Calculated properties

r2SCAN on r2SCAN+rVV10 geometries run on adsorbate-free Ru (0001) facet, C atom (in C11H13Hf; bonded to H, 2 C and Hf; one of 8 alike) of reacted HfCp2Me2 (split into C11H13Hf (on Ru) and CH3 (on Ru)), surface concentration Γ = 0.99 nm⁻² (remark: other products may be lower) finished: ground-state partial charge on C from Bader analysis = -0.21 e, peak-to-peak variation of the initial-state carbon 1s shift among like atoms = 0.13 eV